DFT results

According to r2SCAN meta-GGA, Ag5Zn4Al intermetallic (space group P4/mmm, tetragonal) has a square root of the Fermi-surface average of v_F² of 13.55 10⁵ m/s, a plasma frequency along the a axis of 8.45 eV, a Drude plasma frequency for E ∥ b of 8.45 eV and an intraband plasma frequency for c-axis polarisation of 7.61 eV.
According to r2SCAN meta-GGA, Li3Cu4Al2 intermetallic (space group P-3m1, trigonal) has a square root of the Fermi-surface average of v_F² of 9.97 10⁵ m/s, a plasma frequency along the a axis of 8.01 eV, a Drude plasma frequency for E ∥ b of 8.01 eV and an intraband plasma frequency for c-axis polarisation of 6.45 eV.
At the r2SCAN meta-GGA level, V3Au2 intermetallic (space group I4/mmm, tetragonal) shows a square root of the Fermi-surface average of v_F² of 3.41 10⁵ m/s, a plasma frequency along the a axis of 4.07 eV, a Drude plasma frequency for E ∥ b of 4.07 eV and an intraband plasma frequency for c-axis polarisation of 2.75 eV.
According to r2SCAN meta-GGA, Hf4NiP (hafnium nickel phosphide) (space group P4/mcc, tetragonal) has a square root of the Fermi-surface average of v_F² of 2.87 10⁵ m/s.
At the r2SCAN meta-GGA level, Li2BaPt (space group Pmmn) shows a square root of the Fermi-surface average of v_F² of 4.14 10⁵ m/s, a plasma frequency along the a axis of 2.04 eV, a Drude plasma frequency for E ∥ b of 2.32 eV and an intraband plasma frequency for c-axis polarisation of 2.41 eV.
At the r2SCAN meta-GGA level, GaSn2Bi intermetallic (space group R3m, rhombohedral) shows a square root of the Fermi-surface average of v_F² of 4.93 10⁵ m/s, a plasma frequency along the a axis of 1.09 eV, a Drude plasma frequency for E ∥ b of 1.09 eV and an intraband plasma frequency for c-axis polarisation of 0.83 eV.
At the r2SCAN meta-GGA level, AuSb (space group P63/mmc) shows a square root of the Fermi-surface average of v_F² of 11.97 10⁵ m/s, a plasma frequency along the a axis of 7.78 eV, a Drude plasma frequency for E ∥ b of 7.78 eV and an intraband plasma frequency for c-axis polarisation of 8.41 eV.
At the r2SCAN meta-GGA level, Zr2Co2Pb intermetallic (space group Cmmm, orthorhombic) shows a square root of the Fermi-surface average of v_F² of 3.28 10⁵ m/s, a plasma frequency along the a axis of 3.12 eV, a Drude plasma frequency for E ∥ b of 2.06 eV and an intraband plasma frequency for c-axis polarisation of 4.12 eV.
According to r2SCAN meta-GGA, Sc3HfO4 (space group Cmmm) has a square root of the Fermi-surface average of v_F² of 6.13 10⁵ m/s, a plasma frequency along the a axis of 5.13 eV, a Drude plasma frequency for E ∥ b of 5.92 eV and an intraband plasma frequency for c-axis polarisation of 6.27 eV.
At the r2SCAN meta-GGA level, Y2CoSi2 (yttrium cobalt silicide) (space group C2/m, monoclinic) shows a square root of the Fermi-surface average of v_F² of 2.47 10⁵ m/s.
According to r2SCAN meta-GGA, Sc2Co3Si (scandium cobalt silicide) (space group P63/mmc, hexagonal) has a square root of the Fermi-surface average of v_F² of 1.84 10⁵ m/s, a plasma frequency along the a axis of 1.59 eV, a Drude plasma frequency for E ∥ b of 1.59 eV and an intraband plasma frequency for c-axis polarisation of 2.94 eV.
At the r2SCAN meta-GGA level, Y5SbTe4 (space group I4/mmm) shows a square root of the Fermi-surface average of v_F² of 5.96 10⁵ m/s, a plasma frequency along the a axis of 4.37 eV, a Drude plasma frequency for E ∥ b of 4.37 eV and an intraband plasma frequency for c-axis polarisation of 1.82 eV.
According to r2SCAN meta-GGA, CaPd4Si3 (space group P21/m) has a square root of the Fermi-surface average of v_F² of 4.72 10⁵ m/s, a plasma frequency along the a axis of 2.95 eV, a Drude plasma frequency for E ∥ b of 4.74 eV and an intraband plasma frequency for c-axis polarisation of 2.81 eV.
According to r2SCAN meta-GGA, tetragonal MoB has a square root of the Fermi-surface average of v_F² of 6.32 10⁵ m/s, a plasma frequency along the a axis of 5.92 eV, a Drude plasma frequency for E ∥ b of 5.92 eV and an intraband plasma frequency for c-axis polarisation of 4.78 eV.
According to r2SCAN meta-GGA, NbNiB2 (niobium nickel boride) (space group Pnma, orthorhombic) has a square root of the Fermi-surface average of v_F² of 3.73 10⁵ m/s, a plasma frequency along the a axis of 3.63 eV, a Drude plasma frequency for E ∥ b of 2.95 eV and an intraband plasma frequency for c-axis polarisation of 1.92 eV.
According to r2SCAN meta-GGA, Hf2B3 (space group Cmcm) has a square root of the Fermi-surface average of v_F² of 6.02 10⁵ m/s, a plasma frequency along the a axis of 3.80 eV, a Drude plasma frequency for E ∥ b of 3.86 eV and an intraband plasma frequency for c-axis polarisation of 5.11 eV.
According to r2SCAN meta-GGA, RbNb4O5F (space group P4/mmm) has a square root of the Fermi-surface average of v_F² of 4.38 10⁵ m/s.
According to r2SCAN meta-GGA, Nb2CoGa3 intermetallic (space group P63/mmc, hexagonal) has a square root of the Fermi-surface average of v_F² of 2.29 10⁵ m/s, a plasma frequency along the a axis of 2.31 eV, a Drude plasma frequency for E ∥ b of 2.31 eV and an intraband plasma frequency for c-axis polarisation of 1.45 eV.
At the r2SCAN meta-GGA level, YFe2Al10 intermetallic (space group Cmcm, orthorhombic) shows a square root of the Fermi-surface average of v_F² of 2.20 10⁵ m/s, a plasma frequency along the a axis of 1.01 eV, a Drude plasma frequency for E ∥ b of 1.96 eV and an intraband plasma frequency for c-axis polarisation of 1.45 eV.
At the r2SCAN meta-GGA level, Ti3SiN2 (space group P63/mmc) shows a square root of the Fermi-surface average of v_F² of 3.33 10⁵ m/s, a plasma frequency along the a axis of 3.23 eV, a Drude plasma frequency for E ∥ b of 3.23 eV and an intraband plasma frequency for c-axis polarisation of 2.99 eV.
According to r2SCAN meta-GGA, HfZrMo2 intermetallic (space group Fm-3m, cubic) has a square root of the Fermi-surface average of v_F² of 5.03 10⁵ m/s, a plasma frequency along the a axis of 7.90 eV, a Drude plasma frequency for E ∥ b of 7.90 eV and an intraband plasma frequency for c-axis polarisation of 7.90 eV.
According to r2SCAN meta-GGA, ScZr4Te8 (scandium zirconium telluride) (space group C2/m, monoclinic) has a square root of the Fermi-surface average of v_F² of 3.79 10⁵ m/s.
At the r2SCAN meta-GGA level, YPt2Ge (yttrium platinum germanide) (space group Pnma, orthorhombic) shows a square root of the Fermi-surface average of v_F² of 3.91 10⁵ m/s, a plasma frequency along the a axis of 2.12 eV, a Drude plasma frequency for E ∥ b of 3.10 eV and an intraband plasma frequency for c-axis polarisation of 2.73 eV.
At the r2SCAN meta-GGA level, LiNb2Ru3 (space group P-3m1) shows a square root of the Fermi-surface average of v_F² of 7.24 10⁵ m/s, a plasma frequency along the a axis of 4.12 eV, a Drude plasma frequency for E ∥ b of 4.12 eV and an intraband plasma frequency for c-axis polarisation of 5.66 eV.
According to r2SCAN meta-GGA, InHf3N2 (space group P63/mmc) has a square root of the Fermi-surface average of v_F² of 3.61 10⁵ m/s, a plasma frequency along the a axis of 3.05 eV, a Drude plasma frequency for E ∥ b of 3.05 eV and an intraband plasma frequency for c-axis polarisation of 2.78 eV.
According to r2SCAN meta-GGA, tetragonal ZrAl3 has a square root of the Fermi-surface average of v_F² of 7.45 10⁵ m/s, a plasma frequency along the a axis of 4.85 eV, a Drude plasma frequency for E ∥ b of 4.85 eV and an intraband plasma frequency for c-axis polarisation of 3.52 eV.
According to r2SCAN meta-GGA, Ti2InC MAX phase has a square root of the Fermi-surface average of v_F² of 5.15 10⁵ m/s, a plasma frequency along the a axis of 4.24 eV, a Drude plasma frequency for E ∥ b of 4.24 eV and an intraband plasma frequency for c-axis polarisation of 1.74 eV.
At the a sum over the Fermi surface (r²SCAN on LDA's structure, without spin-orbit coupling) level, Ti6IrGa (space group Pm-3) shows a square root of the Fermi-surface average of v_F² of 1.99 10⁵ m/s, a ρ × λ of 10.5 10⁻¹⁶ Ω m², a ρλ figure of merit along the optimum axis of 10.5 10⁻¹⁶ Ω m², a product of bulk resistivity and mean free path along the least favourable axis of 10.5 10⁻¹⁶ Ω m² and a majority-minus-minority spin polarisation of the current of 0.00 %.
According to r2SCAN meta-GGA, Ni3RhAl4 intermetallic (space group P4/mmm, tetragonal) has a square root of the Fermi-surface average of v_F² of 6.58 10⁵ m/s, a plasma frequency along the a axis of 5.85 eV, a Drude plasma frequency for E ∥ b of 5.85 eV and an intraband plasma frequency for c-axis polarisation of 4.75 eV.
At the r2SCAN meta-GGA level, CoRu3 intermetallic (space group P63/mmc, hexagonal) shows a square root of the Fermi-surface average of v_F² of 3.32 10⁵ m/s, a plasma frequency along the a axis of 4.47 eV, a Drude plasma frequency for E ∥ b of 4.47 eV and an intraband plasma frequency for c-axis polarisation of 5.08 eV.
At the r2SCAN meta-GGA level, ZrAu3 (space group Pmmn) shows a square root of the Fermi-surface average of v_F² of 5.25 10⁵ m/s, a plasma frequency along the a axis of 4.00 eV, a Drude plasma frequency for E ∥ b of 5.27 eV and an intraband plasma frequency for c-axis polarisation of 3.61 eV.
At the r2SCAN meta-GGA level, W3Al intermetallic (space group Pm-3n, cubic) shows a square root of the Fermi-surface average of v_F² of 5.72 10⁵ m/s, a plasma frequency along the a axis of 4.64 eV, a Drude plasma frequency for E ∥ b of 4.64 eV and an intraband plasma frequency for c-axis polarisation of 4.64 eV.